Calculated properties

LAK on r²SCAN geometries run on a-InGaZnO4 (cooling rate 270 K/ps), O atom (bonded to 2 In, 1 Ga and 1 Zn at 1.94 to 2.19 Å), defect-free, quenched sample 5 (remark: such values missed their lab check; a learned potential made the glass) finished: quadrupole coupling C_Q of ¹⁷O = 0.76 MHz
r2SCAN meta-GGA run on amorphous InZnO_x (In/Zn = 1/3), O atom (bonded to 1 In and 3 Zn; 2.49 Å from the defect) at an O vacancy (charge +2; the missing O was bonded to 2 In and 2 Zn; nearest metals In at 1.6 Å, Zn at 2.8 Å, In at 2.8 Å, Zn at 3.2 Å and Zn at 3.2 Å) (remark: such values missed their lab check; a learned potential made the glass; includes a lasting rearrangement of the glass; the sign means little, as η is near 1) finished: quadrupole coupling C_Q of ¹⁷O = -2.22 MHz, field-gradient asymmetry η = 0.97
r2SCAN meta-GGA run on amorphous GaZnO_x (Ga/Zn = 1/2), O atom (bonded to 1 Ga and 3 Zn; 2.73 Å from the defect) at interstitial H (charge +1; as a hydroxyl; nearest metals Ga at 2.4 Å, Zn at 2.4 Å, Zn at 2.4 Å, Zn at 2.7 Å and Zn at 2.9 Å) (remark: such values missed their lab check; a learned potential made the glass; includes a lasting rearrangement of the glass) finished: quadrupole coupling C_Q of ¹⁷O = 3.55 MHz, field-gradient asymmetry η = 0.81
HSE06 on r²SCAN geometries run on amorphous InZnO_x (In/Zn = 5/1), O atom (bonded to 2 In and 2 Zn; 3.98 Å from the defect) at interstitial H (charge +1; as a hydroxyl; nearest metals In at 2.6 Å, In at 2.7 Å, In at 2.9 Å, In at 3.0 Å and In at 3.2 Å) (remark: such values missed their lab check; a learned potential made the glass) finished: quadrupole coupling C_Q of ¹⁷O = 2.52 MHz